Simulation summary

compound; symmetry; case; method; result
ZrWTaC3; P3m1; -; PBE; D(E) averaged from about 0.2 eV below to about 0.2 eV above EF 0.343 states/eV per atom
Ni2AuIn3 intermetallic; Cmmm, orthorhombic; -; PBE; D(E) averaged from about 0.2 eV below to about 0.2 eV above EF 0.522 states/eV per atom
CuPt7 intermetallic; Fm-3m, cubic; ε_[110] = -0.5%, uniaxial; PBEsol; "D(E) averaged from about 0.2 eV below to about 0.2 eV above EF 1.195 states/eV per atom; energy difference ΔE with respect to the unstrained lattice 0.285 meV atom⁻¹; σ (uniaxial, tension positive) -1.328 GPa"
Pt3NiGe2Si2; Pm, monoclinic; -; PBEsol; D(E) averaged from about 0.2 eV below to about 0.2 eV above EF 0.281 states/eV per atom
TiNiGeSi; Pm, monoclinic; ε_[100] = +2%, uniaxial; TPSS; D(E) averaged from about 0.2 eV below to about 0.2 eV above EF 0.572 states/eV per atom
bismuth ruthenium iron oxide Bi2RuFeO6; P4/mmm, tetragonal; -; r²SCAN; "D(E) averaged from about 0.2 eV below to about 0.2 eV above EF 0.239 states/eV per atom; spin polarisation of the electronic states near the Fermi level -58.69 %; largest single-site spin moment (m_max) 3.983 μ_B"
IrAgCd4Al2; R3m; at 20 GPa; LAK; D(E) averaged from about 0.2 eV below to about 0.2 eV above EF 0.221 states/eV per atom
SnGe9; Imm2; -2% biaxial strain in the (100) plane; PBE; "D(E) averaged from about 0.2 eV below to about 0.2 eV above EF 0.032 states/eV per atom; energy difference ΔE with respect to the unstrained lattice 8.404 meV atom⁻¹; mean biaxial stress (tension positive) -2.721 GPa"
Fe3Rh intermetallic; Fm-3m, cubic; lattice fixed to that of Fe3Al; r2SCAN+rVV10; "D(E) averaged from about 0.2 eV below to about 0.2 eV above EF 0.338 states/eV per atom; Fermi velocity averaged over the Fermi surface 5.248 10⁵ m/s; spin polarisation of the electronic states near the Fermi level -27.70 %; largest single-site spin moment (m_max) 2.946 μ_B"
LiAu3 intermetallic; I4/mmm, tetragonal; -; r²SCAN; "D(E) averaged from about 0.2 eV below to about 0.2 eV above EF 0.220 states/eV per atom; Fermi velocity averaged over the Fermi surface 11.42 10⁵ m/s"
Sr2Ta2Ir4Ga; C2/m; on the lattice of Sr2Zr2Ir4Ga; optB88-vdW; D(E) averaged from about 0.2 eV below to about 0.2 eV above EF 0.536 states/eV per atom
BAlSb2; P3m1, trigonal; -; WC; D(E) averaged from about 0.2 eV below to about 0.2 eV above EF 0.108 states/eV per atom